Calculated properties

W$_2$Se$_3$Te in P-3m1, #164 was studied in PET-MAD-S 1.6 (machine-learned potential) (remark: doubtful: it includes the strain energy of another functional's geometry), where its formation energy equals -0.45 eV atom⁻¹.